Relaxed structures from a DFT study of randomly placed Ru atoms on Cu sites in CuAl2 (I4/mcm); 2.9 per 100 lattice sites, or 9% of the Cu sites

They can include metastable forms, forms that only their symmetry keeps from distorting, and reference structures, such as a clean host or a free molecule. Many lattices were held, and may come from another functional. Learned potentials proposed many of the starting structures, and made any amorphous part.

A periodic cell (140 Al, 64 Cu and 6 Ru atoms), relaxed in PBEsol with the lattice free:
210
Lattice="-12.0363 -5.9953 4.7808 -6.036 11.9955 -4.8185 -3.0525 -9.0445 -12.1221" pbc="T T T"
Cu -9.076 2.931 -15.676
Al -8.083 -0.993 -14.563
Al -10.053 0.902 -14.489
Cu -9.073 -3.073 -13.354
Cu -12.097 -0.049 -13.321
Cu -9.069 2.981 -13.28
Al -14.145 -5.087 -12.191
Al -17.151 -3.97 -12.23
Al -11.124 -3.977 -12.177
Al -7.013 -2.078 -12.181
Al -8.094 0.895 -12.15
Al -8.117 -5.076 -12.059
Al -19.075 -2.085 -12.08
Al -13.055 -2.095 -12.13
Al -16.057 -0.999 -12.141
Al -10.041 -0.998 -12.125
Al -14.171 0.929 -12.111
Al -11.114 2.011 -12.079
Al -10.033 5.003 -12.057
Al -3.996 -6.983 -12.003
Al -5.103 -3.991 -12.035
Cu -18.095 -6.039 -11.087
Cu -9.1 -9.026 -11.016
Cu -12.056 -6.055 -11.044
Cu -15.098 -3.065 -10.955
Cu -9.064 -3.008 -10.918
Cu -12.102 -0.031 -10.918
Cu -6.062 -0.046 -10.901
Cu -9.035 2.928 -10.874
Cu -6.072 -6.058 -10.847
Al -13.092 -10.039 -9.754
Al -17.14 -8.051 -9.774
Al -14.073 -7 -9.751
Al -16.061 -5.095 -9.784
Al -13.023 -4.011 -9.753
Al -10.034 -11.046 -9.716
Al -7.045 -9.983 -9.722
Al -11.116 -8.084 -9.688
Al -8.125 -7.008 -9.675
Al -10.058 -5.074 -9.731
Al -3.998 -5.063 -9.671
Al -19.034 -3.994 -9.747
Al -7.046 -4.005 -9.689
Al -17.131 -2.059 -9.738
Al -11.117 -2.07 -9.721
Al -20.159 -0.978 -9.706
Al -14.122 -0.999 -9.743
Al -16.049 0.905 -9.673
Al -10.029 0.91 -9.7
Al -13.032 2.018 -9.671
Al -11.107 3.93 -9.689
Al -8.116 5.015 -9.685
Al -5.085 -8.088 -9.636
Al -5.107 -2.09 -9.641
Al -8.089 -0.987 -9.648
Al -7.008 1.983 -9.625
Ru -18.092 -6.026 -8.589
Cu -12.111 -12.075 -8.52
Cu -15.117 -9.078 -8.546
Ru -9.058 -9.048 -8.501
Ru -12.084 -6.029 -8.528
Cu -6.036 -6.025 -8.456
Cu -15.072 -3.002 -8.546
Cu -9.074 -3.032 -8.494
Cu -18.112 -0.009 -8.507
Cu -12.086 -0.019 -8.5
Cu -15.076 2.956 -8.451
Cu -9.078 2.981 -8.472
Cu -6.069 5.977 -8.475
Ru -6.052 -0.058 -8.441
Al -16.066 -6.98 -7.374
Al -17.126 -4.013 -7.384
Al -14.129 -11.067 -7.31
Al -11.1 -9.98 -7.3
Al -13.04 -8.067 -7.329
Al -7.04 -8.103 -7.274
Al -10.037 -6.993 -7.337
Al -14.095 -5.08 -7.324
Al -8.1 -5.062 -7.253
Al -2.093 -5.086 -7.253
Al -11.128 -4.01 -7.315
Al -19.048 -2.07 -7.285
Al -13.031 -2.077 -7.313
Al -16.049 -0.983 -7.326
Al -10.038 -0.984 -7.293
Al -17.136 2.035 -7.253
Al -11.109 2.018 -7.277
Al -5.115 1.993 -7.287
Al -7.012 3.939 -7.253
Al -10.013 5.026 -7.275
Al -5.069 -3.994 -7.239
Al -6.996 -2.075 -7.249
Al -4.004 -0.966 -7.246
Al -14.131 0.922 -7.247
Al -8.084 0.902 -7.243
Al -13.017 3.928 -7.243
Al -8.092 6.926 -7.232
Cu -12.062 -12.011 -6.104
Cu -15.097 -8.984 -6.117
Cu -6.056 -6.041 -6.058
Cu -15.107 -3.063 -6.136
Cu -9.065 -3.008 -6.083
Cu -18.095 -0.024 -6.102
Cu -12.07 -0.034 -6.089
Cu -15.091 2.998 -6.055
Cu -9.055 2.971 -6.075
Cu -12.054 5.997 -6.076
Cu -6.027 5.963 -6.055
Cu -9.074 -9.012 -5.99
Cu -12.049 -6.044 -6.019
Cu -3.025 -3.001 -6.044
Cu -9.022 8.997 -6.03
Cu -6.026 -0.016 -5.938
Al -13.032 -9.96 -4.926
Al -14.125 -6.984 -4.882
Al -16.056 -5.09 -4.875
Al -9.988 -5.058 -4.888
Al -3.983 -5.079 -4.865
Al -13.04 -3.967 -4.927
Al -6.988 -3.945 -4.889
Al -17.143 -2.077 -4.939
Al -11.11 -2.082 -4.878
Al -14.121 -0.969 -4.929
Al -16.044 0.932 -4.878
Al -10.001 0.927 -4.895
Al -19.05 2.023 -4.9
Al -13.016 2.033 -4.884
Al -11.111 3.942 -4.879
Al -14.117 5.048 -4.875
Al -8.086 5.036 -4.863
Al -9.993 6.942 -4.856
Al -11.1 -8.075 -4.822
Al -8.082 -6.981 -4.823
Al -5.048 -2.07 -4.804
Al -8.103 -0.989 -4.816
Al -2.063 -0.964 -4.817
Al -3.976 0.986 -4.796
Al -7.022 2.041 -4.833
Al -5.058 3.917 -4.831
Al -6.991 8.034 -4.837
Cu -15.059 -9.049 -3.683
Cu -12.038 -6.005 -3.681
Cu -6.035 -6.007 -3.651
Cu -15.072 -2.986 -3.728
Cu -9.048 -3.025 -3.652
Cu -12.049 -0.01 -3.687
Cu -15.062 2.969 -3.676
Cu -9.076 2.99 -3.669
Cu -12.057 6.002 -3.676
Cu -3.018 -3.059 -3.626
Cu -6.059 -0.029 -3.607
Ru -3.027 3.025 -3.612
Cu -6.034 6.019 -3.641
Cu -9.055 8.985 -3.602
Al -13.033 -8.067 -2.49
Al -14.104 -5.044 -2.532
Al -11.094 -3.943 -2.463
Al -13.027 -2.054 -2.513
Al -16.048 -0.966 -2.521
Al -14.11 0.93 -2.485
Al -8.095 0.952 -2.452
Al -17.133 2.026 -2.488
Al -11.119 2.03 -2.472
Al -13.019 3.96 -2.49
Al -7.006 3.951 -2.468
Al -16.057 5.07 -2.49
Al -9.999 5.055 -2.483
Al -10 -6.977 -2.449
Al -8.096 -5.067 -2.447
Al -5.054 -3.96 -2.437
Al -6.999 -2.076 -2.426
Al -0.95 -2.026 -2.409
Al -9.996 -0.966 -2.447
Al -3.969 -0.986 -2.418
Al -2.054 0.973 -2.435
Al -5.04 2.068 -2.417
Al -3.957 5.036 -2.421
Al -8.067 6.949 -2.411
Al -14.084 6.96 -2.432
Al -11.103 8.043 -2.441
Cu -15.08 -3.03 -1.361
Cu -12.079 -5.988 -1.343
Cu -12.075 -0.038 -1.274
Cu -15.084 3.026 -1.307
Cu -9.057 3.004 -1.277
Cu -12.034 5.999 -1.26
Cu -9.046 -3.027 -1.227
Cu -6.01 0.004 -1.247
Cu -2.993 2.991 -1.094
Al -11.094 -2.055 -0.051
Al -16.021 0.945 -0.121
Al -9.993 0.94 -0.093
Al -13 2.036 -0.124
Al -6.97 2.063 -0.109
Al -17.122 3.956 -0.05
Al -11.119 -8.033 -0.041
Al -10.031 -5.054 -0.025
Al -13.029 -3.951 -0.02
Al -6.975 -3.937 -0.038
Al -5.049 -2.056 -0.036
Al -14.109 -0.973 -0.047
Al -8.084 -0.96 -0.047
Al -3.957 0.946 0.006
Al -2.065 -0.961 0.052
Ru -12.058 -6.008 1.159
Cu -8.999 -2.986 1.193
Cu -12.023 0.059 1.153
Al -11.098 -3.973 2.372
Al -13.042 -2.015 2.368
Cu -12.061 -5.962 3.678

A periodic cell (140 Al, 64 Cu and 6 Ru atoms), relaxed in PBEsol with the lattice free:
210
Lattice="-3.0067 -3.0715 -12.1237 -3.0164 -15.0822 2.3599 -14.9582 3.0019 2.4234" pbc="T T T"
Cu -5.969 -6.124 -10.932
Cu -8.987 -3.094 -10.901
Cu -3.002 -3.079 -10.908
Al -6.981 -16.101 -9.774
Al -8.081 -13.11 -9.763
Al -9.942 -11.136 -9.803
Al -6.976 -10.077 -9.754
Al -5.046 -8.161 -9.725
Al -11.054 -8.126 -9.737
Al -8.009 -7.062 -9.727
Al -9.957 -5.153 -9.717
Al -3.971 -5.078 -9.712
Al -12.919 -4.059 -9.724
Al -6.955 -4.061 -9.715
Al -5.072 -2.086 -9.701
Al -11.036 -2.114 -9.633
Al -14.044 -1.033 -9.633
Ru -8.997 -15.154 -8.575
Cu -11.995 -12.108 -8.623
Cu -17.993 -6.098 -8.633
Cu -6.028 -12.106 -8.526
Cu -14.993 -9.056 -8.547
Cu -9.005 -9.075 -8.542
Cu -6.004 -6.067 -8.514
Cu -14.969 -3.113 -8.48
Cu -8.979 -3.066 -8.501
Cu -3.019 -3.023 -8.484
Cu -15.012 -15.129 -8.443
Cu -11.978 -6.082 -8.414
Al -11.014 -16.092 -7.358
Al -9.913 -13.105 -7.422
Al -14.045 -11.141 -7.422
Al -11.035 -10.049 -7.412
Al -18.958 -14.182 -7.28
Al -12.953 -14.192 -7.343
Al -6.994 -14.186 -7.343
Al -20.026 -11.162 -7.277
Al -8.053 -11.125 -7.309
Al -17.044 -10.065 -7.308
Al -5.033 -10.03 -7.325
Al -18.927 -8.116 -7.304
Al -12.95 -8.134 -7.284
Al -6.96 -8.135 -7.303
Al -3.934 -7.065 -7.32
Al -15.954 -7.026 -7.335
Al -9.915 -7.038 -7.279
Al -8.03 -5.116 -7.302
Al -17.05 -4.043 -7.295
Al -11.017 -4.022 -7.261
Al -5.05 -4.022 -7.302
Al -15.932 -1.03 -7.284
Al -9.921 -1.018 -7.267
Al -15.922 -13.062 -7.223
Al -14.016 -5.113 -7.241
Al -12.933 -2.104 -7.24
Al -6.946 -2.094 -7.243
Cu -11.977 -12.127 -6.283
Cu -14.991 -15.128 -6.064
Cu -17.99 -12.135 -6.069
Cu -6.007 -12.108 -6.131
Cu -14.97 -9.129 -6.136
Cu -9.02 -9.104 -6.107
Ru -17.966 -6.081 -6.115
Cu -11.965 -6.074 -6.056
Cu -5.963 -6.098 -6.1
Cu -8.982 -3.076 -6.078
Cu -14.973 -3.044 -6.066
Cu -3.02 -3.044 -6.061
Cu -9.033 -15.113 -6.037
Cu -11.973 -0.045 -6.03
Al -12.927 -10.086 -4.971
Al -6.973 -16.074 -4.883
Al -17.049 -14.179 -4.853
Al -11.074 -14.117 -4.9
Al -5.072 -14.146 -4.913
Al -20.025 -13.084 -4.877
Al -8.034 -13.071 -4.896
Al -14.022 -13.045 -4.9
Al -9.977 -11.163 -4.937
Al -15.967 -11.138 -4.909
Al -3.977 -11.143 -4.88
Al -18.937 -10.08 -4.875
Al -6.952 -10.053 -4.931
Al -17.052 -8.118 -4.93
Al -11.038 -8.123 -4.861
Al -14.012 -7.049 -4.889
Al -8.026 -7.044 -4.897
Al -15.951 -5.144 -4.889
Al -9.922 -5.128 -4.865
Al -3.939 -5.106 -4.875
Al -6.929 -4.024 -4.908
Al -17.025 -2.079 -4.857
Al -11.035 -2.099 -4.869
Al -8.055 -1.008 -4.858
Al -5.058 -8.129 -4.841
Al -12.94 -4.021 -4.848
Al -5.05 -2.077 -4.818
Al -14.031 -1.003 -4.844
Al -15.924 0.918 -4.835
Ru -12.007 -12.078 -3.774
Cu -15.001 -9.077 -3.764
Cu -9.015 -15.116 -3.667
Cu -17.983 -12.101 -3.658
Cu -6.011 -12.091 -3.711
Cu -8.98 -9.084 -3.694
Cu -11.994 -6.076 -3.659
Cu -5.986 -6.053 -3.676
Cu -14.993 -3.072 -3.665
Cu -8.984 -3.064 -3.682
Cu -3 -3.032 -3.651
Cu -3.009 -9.071 -3.643
Cu -17.955 -6.1 -3.58
Cu -11.987 -0.049 -3.634
Al -5.072 -16.07 -2.491
Al -12.933 -14.104 -2.469
Al -6.975 -14.139 -2.493
Al -15.958 -13.081 -2.475
Al -3.967 -13.055 -2.511
Al -9.996 -13.022 -2.463
Al -8.039 -11.136 -2.512
Al -11.056 -10.081 -2.478
Al -5.043 -10.04 -2.482
Al -6.935 -8.107 -2.473
Al -9.954 -7.046 -2.471
Al -14.031 -5.097 -2.461
Al -8.034 -5.111 -2.496
Al -2.07 -5.086 -2.48
Al -11.034 -4.006 -2.488
Al -6.946 -2.042 -2.453
Al -15.909 -0.982 -2.458
Al -9.939 -1.002 -2.475
Al -14.008 -11.12 -2.446
Al -16.976 -10.05 -2.448
Al -12.952 -8.121 -2.431
Al -15.898 -7.071 -2.419
Al -3.958 -7.021 -2.439
Al -16.999 -4.039 -2.43
Al -5.066 -3.988 -2.448
Al -12.933 -2.076 -2.436
Al -0.954 -2.066 -2.426
Al -3.957 -0.971 -2.422
Al -14 0.932 -2.403
Cu -9.02 -15.101 -1.272
Cu -18 -12.124 -1.258
Cu -5.996 -12.093 -1.319
Cu -8.982 -9.079 -1.293
Cu -11.946 -6.017 -1.252
Cu -6.007 -6.036 -1.253
Cu -14.974 -3.024 -1.252
Cu -8.978 -3.041 -1.325
Ru -14.968 -9.09 -1.221
Cu -2.991 -9.073 -1.245
Cu -3.013 -3.035 -1.238
Cu -11.933 -0.037 -1.204
Cu -5.997 0.009 -1.194
Ru -11.993 -12.111 -1.148
Al -5.066 -14.152 -0.105
Al -8.042 -13.062 -0.098
Al -3.949 -11.101 -0.094
Al -6.94 -10.026 -0.129
Al -11.014 -8.091 -0.058
Al -8.039 -7.028 -0.078
Al -2.076 -7.018 -0.066
Al -12.931 -3.999 -0.072
Al -0.961 -3.977 -0.082
Al -14.009 -0.97 -0.053
Al -11.072 -14.127 0.01
Al -14.009 -13.071 -0.001
Al -15.92 -11.118 -0.028
Al -9.974 -11.14 -0.024
Al -12.944 -10.054 -0.014
Al -16.991 -8.149 -0.006
Al -5.041 -8.1 -0.025
Al -14.034 -7.048 -0.043
Al -15.912 -5.091 -0.034
Al -9.909 -5.065 -0.021
Al -3.954 -5.076 -0.024
Al -6.951 -3.966 -0.028
Al -11.008 -2.085 0.01
Al -5.012 -2.044 -0.009
Al -8.042 -0.996 -0.01
Al -2.046 -0.993 -0.019
Al -9.933 0.95 0.106
Cu -5.994 -12.082 1.036
Cu -17.971 -12.085 1.148
Cu -8.977 -9.106 1.12
Cu -14.98 -3.033 1.135
Cu -3.012 -9.064 1.196
Cu -12.005 -6.068 1.153
Cu -5.984 -6.039 1.159
Ru -8.98 -3.027 1.192
Cu -12.001 0.01 1.22
Cu -12.019 -12.068 1.339
Cu -14.97 -9.088 1.302
Al -15.949 -13.057 2.346
Al -8.023 -11.153 2.32
Al -9.938 -7.001 2.32
Al -14.02 -5.089 2.326
Al -6.932 -14.118 2.358
Al -17.043 -10.041 2.439
Al -11.04 -10.002 2.389
Al -12.933 -8.081 2.423
Al -11.01 -3.966 2.374
Al -12.948 -2.039 2.367
Al -14.015 0.948 2.444
Al -9.963 -13.055 2.452
Al -14.056 -11.125 2.523
Al -15.927 -7.004 2.456
Cu -17.993 -12.087 3.577
Cu -14.976 -9.057 3.663

A periodic cell (140 Al, 64 Cu and 6 Ru atoms), relaxed in PBEsol with the lattice free:
210
Lattice="12.0348 -6.0254 -0.0185 -3.0016 -8.9863 12.0939 -2.9789 -9.0158 -12.1102" pbc="T T T"
Cu 9.011 -15.035 -10.935
Al 2.101 -11.075 -9.767
Al -0.948 -9.953 -9.762
Al 6.998 -14.092 -9.668
Al 3.988 -12.999 -9.643
Cu 0.05 -12.003 -8.602
Cu 3.024 -15.029 -8.474
Cu 6.048 -12.03 -8.452
Cu 3.018 -9.05 -8.486
Cu -2.976 -9.037 -8.499
Al -0.936 -8.066 -7.369
Al 6.994 -15.978 -7.312
Al -0.885 -14.04 -7.283
Al 2.08 -12.962 -7.28
Al 8.1 -12.997 -7.282
Al -1.982 -11.097 -7.288
Al 0.978 -9.995 -7.261
Al 6.99 -9.96 -7.254
Al 5.075 -14.066 -7.245
Al 4.011 -11.047 -7.246
Cu 0.024 -5.991 -6.238
Cu 6.047 -18.04 -6.079
Cu 3.053 -15.052 -6.063
Ru 0.048 -12.035 -6.076
Cu 6.057 -12.008 -6.057
Cu -2.979 -9.001 -6.103
Cu 3.023 -8.987 -6.058
Al 2.072 -17.072 -4.851
Al 8.076 -17.078 -4.907
Al 5.098 -15.981 -4.856
Al 7.011 -14.062 -4.901
Al 0.992 -14.042 -4.862
Al 2.065 -11.075 -4.864
Al -0.917 -10.018 -4.91
Al 6.984 -8.077 -4.85
Al 0.962 -8.021 -4.887
Al -1.994 -6.951 -4.942
Al 3.997 -6.97 -4.858
Al -0.937 -3.977 -4.883
Al 7.029 -20.081 -4.828
Al -0.929 -15.976 -4.818
Al -1.992 -12.967 -4.839
Al 4 -12.976 -4.846
Al 8.086 -11.076 -4.829
Al 5.061 -9.979 -4.839
Cu 3.032 -15.007 -3.651
Cu -2.969 -9.014 -3.742
Ru 0.004 -6.01 -3.749
Cu 6.03 -18.005 -3.649
Ru -2.958 -15 -3.639
Cu 6.038 -12.039 -3.638
Cu 3.02 -9.022 -3.642
Cu 9.03 -9.015 -3.641
Cu 0.03 -11.991 -3.547
Al 1.009 -15.987 -2.454
Al -5.005 -15.922 -2.452
Al -3.915 -12.98 -2.451
Al 10.03 -11.084 -2.467
Al 0.926 -3.993 -2.455
Al 5.053 -20.076 -2.426
Al 2.099 -18.998 -2.439
Al -2.033 -17.046 -2.448
Al 4.013 -17.042 -2.447
Al 7.035 -15.957 -2.442
Al -0.946 -14.082 -2.402
Al 5.077 -14.069 -2.429
Al 2.069 -12.988 -2.393
Al 8.072 -13.003 -2.439
Al -2.019 -10.983 -2.379
Al 3.981 -11.05 -2.441
Al 1.005 -9.976 -2.394
Al 7 -9.985 -2.436
Al 5.064 -8.062 -2.449
Al -0.951 -8.024 -2.435
Al 11.072 -8.044 -2.438
Al 2.015 -6.95 -2.445
Al 8.071 -6.985 -2.443
Al 3.998 -5.078 -2.446
Ru 3.024 -21.023 -1.225
Cu 0.01 -17.99 -1.248
Cu 6.07 -18.024 -1.247
Cu 3.028 -15.02 -1.222
Ru 9.052 -15.003 -1.228
Cu 0.027 -12.041 -1.187
Cu 6.004 -11.999 -1.224
Cu 3.037 -9.009 -1.221
Cu 9.035 -9.023 -1.232
Cu 6.022 -6.045 -1.23
Cu 2.998 -3.023 -1.246
Cu -2.976 -15.02 -1.13
Ru 0.008 -6.002 -1.133
Al -2.007 -18.965 -0.065
Al 5.069 -21.962 -0.047
Al 0.997 -20.077 -0.03
Al 7.005 -20.046 -0.007
Al 3.985 -18.991 -0.041
Al -3.955 -17.071 0.015
Al 2.086 -17.062 -0.018
Al 8.109 -17.038 -0.042
Al -0.915 -15.972 0.004
Al 5.068 -15.981 -0.024
Al 0.992 -14.05 0.009
Al 7.022 -14.077 -0.019
Al -2.018 -12.956 0.038
Al 3.985 -12.971 -0.008
Al 8.059 -11.051 -0.003
Al 2.075 -11.044 0.012
Al 5.077 -9.966 -0.007
Al -0.967 -9.938 0.018
Al 6.995 -8.052 -0.016
Al 0.988 -8.025 0.019
Al -2.024 -6.972 0.019
Al 4 -6.975 -0.009
Al 9.979 -6.99 -0.025
Al 2.04 -5.078 -0.006
Al 8.084 -5.048 -0.01
Al -0.958 -3.996 0.025
Al 5.038 -3.988 -0.044
Al 0.941 -2.046 -0.036
Cu 2.988 -3.008 1.148
Cu 0.048 -18.029 1.167
Cu 6.039 -18.004 1.168
Cu -2.984 -15.011 1.198
Cu 3.028 -15.016 1.198
Cu 0.024 -11.977 1.212
Cu 6.045 -12.032 1.189
Cu 3.032 -8.995 1.196
Cu 9.034 -9.028 1.184
Cu 6.04 -5.999 1.198
Cu 3.042 -21.009 1.29
Cu -2.99 -9.007 1.317
Cu -0.003 -6.029 1.351
Al 5.093 -20.031 2.432
Al 2.068 -18.958 2.436
Al -2.003 -17.076 2.378
Al 3.997 -17.066 2.384
Al -5.071 -15.951 2.366
Al 0.974 -15.983 2.394
Al 6.977 -15.969 2.436
Al 5.075 -14.059 2.388
Al -0.906 -14.047 2.391
Al 2.087 -12.955 2.404
Al 8.071 -12.986 2.441
Al -3.959 -12.929 2.378
Al 9.966 -11.06 2.438
Al 3.992 -11.047 2.394
Al 6.97 -9.964 2.388
Al 0.993 -9.946 2.401
Al 5.077 -8.057 2.407
Al 11.065 -8.077 2.389
Al 8.055 -6.974 2.396
Al 3.98 -5.053 2.356
Al 0.957 -3.943 2.412
Al -2.022 -11.066 2.465
Al -0.949 -8.062 2.52
Al 2.085 -6.965 2.473
Cu -2.983 -14.999 3.538
Cu 6.032 -17.996 3.612
Cu 3.018 -15.02 3.603
Cu 0.051 -11.995 3.621
Cu 6.021 -12.019 3.603
Cu 3.024 -9.022 3.622
Cu 9.012 -9.003 3.606
Cu -3 -9.012 3.678
Cu 0.012 -5.974 3.674
Al 6.983 -20.053 4.736
Al -0.917 -15.975 4.742
Al -2.013 -12.929 4.744
Al 2.06 -17.057 4.819
Al 5.072 -15.974 4.825
Al 6.982 -14.065 4.833
Al 0.979 -14.042 4.827
Al 3.979 -12.977 4.794
Al 2.08 -11.064 4.842
Al 8.074 -11.049 4.798
Al 5.051 -9.964 4.805
Al 6.977 -8.07 4.832
Al 0.996 -8.05 4.832
Al 3.974 -6.995 4.829
Al -0.986 -3.928 4.838
Al 8.078 -17.078 4.857
Al -0.942 -9.944 4.872
Al -2.07 -6.956 4.875
Cu 6.045 -18.028 6.04
Cu 3.027 -15.017 6.013
Cu 0.001 -12.009 6.037
Cu 6.024 -11.998 5.999
Cu 3.001 -9.009 6.048
Cu -0.003 -6.016 5.986
Cu 9.038 -15.016 6.056
Al -0.956 -14.07 7.199
Al 5.067 -14.057 7.191
Al 2.051 -12.975 7.247
Al 8.067 -12.968 7.21
Al 3.965 -11.057 7.204
Al 0.967 -9.973 7.244
Al 6.99 -9.952 7.212
Al 6.98 -15.968 7.253
Al -2.032 -11.02 7.262
Al -0.935 -8.033 7.3
Cu 3.05 -14.994 8.44
Cu 0.008 -12.017 8.449
Cu 6.015 -12.008 8.359
Cu 9.001 -15.001 8.458
Cu 3.043 -9.044 8.461
Al 6.973 -14.02 9.67
Al 3.987 -12.952 9.671
Al 2.041 -11.043 9.653
Al -0.97 -9.983 9.662
Cu -2.978 -8.976 10.874
